Calculations on a near-interface V_O–H complex for SiO2 on Si0.75Ge0.25(001) pseudomorphically strained to Si (0.4 Å into the amorphous SiO2 from interface 1) with TASK (remark: one site in one model; one charge is only metastable; its rebonding leaves an atom further out short of a bond; its depth differs with its charge; the same calculation in HSE06 missed its lab check) yield a 0/-1 CTL relative to the Si0.75Ge0.25 VBM of 1.09 eV.
Calculations on interstitial H near the interface of pseudomorphic Si on Si0.75Ge0.25(001) (6.8 Å into the Si from interface 1, bonded to 2 Si at charge +1, bonded to 1 Si at charge -1) with HISS (remark: one site in one model; its depth differs with its charge; the same calculation in HSE06 missed its lab check) yield a +1/-1 CTL relative to the Si0.75Ge0.25 VBM of 0.83 eV.